| Crystal | Symmetry | Method | Theoretical minimum vertical gap between the valence and conduction bands [eV] | Theoretical SOC-corrected band gap [eV] |
|---|---|---|---|---|
| ZnIn2F4 | I4/mmm | HSE06 hybrid DFT | 3.53 | 3.40 |